* Sc3In2AgSe8 [R3m]: MACE-MPA-0 (machine-learned potential) heat of formation -1.11 eV per atom
* Mg2ZnTe3 [P-3m1, no. 164]: PBEsol heat of formation -0.57 eV per atom